Calculations on TiV2GaC2 [P63/mmc] with DFT (r2SCAN) yield a shear modulus of 138 GPa and a Young's modulus of 337 GPa.
With DFT (r2SCAN), we obtain for GdTl3 [Pm-3m] a shear modulus of 20 GPa and a Young's modulus of 54 GPa.
With r2SCAN+U, we obtain for CuFeAu2O4 [P2/m] a shear modulus of 33 GPa and a Young's modulus of 93 GPa.
Calculations on monoclinic V6O13 [C2/m] with DFT (r2SCAN) yield a shear modulus of 74 GPa and a Young's modulus of 196 GPa.
With r2SCAN+rVV10, we obtain for L12 Zr3In a shear modulus of 57 GPa and a Young's modulus of 144 GPa.
Calculations on tetragonal Ta2W [I4/mmm] with DFT (r2SCAN) yield a shear modulus of 62 GPa and a Young's modulus of 172 GPa.
With DFT (r2SCAN), we obtain for orthorhombic InWO4 [Cmmm] a shear modulus of 90 GPa and a Young's modulus of 238 GPa.
Calculations on cubic Y3In5O12 [Ia-3d] with DFT (r2SCAN) yield a shear modulus of 57 GPa and a Young's modulus of 152 GPa.